BaNiIn<sub>3</sub> [I4mm] by r2SCAN -> enthalpy of formation -0.39 eV per atom
Rb<sub>2</sub>Pu<sub>3</sub>MoO<sub>12</sub> [C2] by r2SCAN -> enthalpy of formation -2.56 eV per atom